Crystal & Method & Ionization potential (IP) [eV] \\
\hline
(110)-oriented half-Heusler LiCdSb surface & r²SCAN+rVV10 & 4.2 \\